DFT (r2SCAN) run on CdGa2O2 (P21/c) finished: density = 5.89 g/cm³, energy above competing phases = 22 meV/atom, cohesive energy = 3.88 eV/atom, states at Fermi level = 0.07 per eV per atom
r2SCAN+rVV10 run on AlSnN (P3m1) finished: density = 5.60 g/cm³, energy above competing phases = 164 meV/atom, cohesive energy = 4.96 eV/atom, states at Fermi level = 0.20 per eV per atom
DFT (r2SCAN) run on MgHfAl (Imma) finished: density = 6.70 g/cm³, energy above competing phases = 174 meV/atom, cohesive energy = 4.03 eV/atom, states at Fermi level = 0.43 per eV per atom
DFT (r2SCAN) run on Zn₃In₂O₄ (P3̄m1), nonmagnetic calculation finished: density = 6.40 g/cm³, cohesive energy = 3.66 eV/atom, states at Fermi level = 0.086 per eV per atom
r2SCAN+U run on SrLaMnSbO₆ (Pc) finished: density = 6.25 g/cm³, energy above competing phases = -23 meV/atom
r2SCAN+rVV10 run on Ge₃Te₂Se (P3̄m1) finished: density = 6.21 g/cm³, energy above competing phases = 64 meV/atom, cohesive energy = 3.38 eV/atom
r2SCAN+rVV10 run on ordered Hg₀.₂₅Cd₀.₇₅S (P4̄3m) finished: density = 5.50 g/cm³, energy above competing phases = 15 meV/atom, cohesive energy = 2.75 eV/atom
DFT (r2SCAN) run on Pd₁₃Cu₁₉ (Fm3̄m) finished: density = 10.39 g/cm³, energy above competing phases = 5 meV/atom, cohesive energy = 4.09 eV/atom, states at Fermi level = 0.27 per eV per atom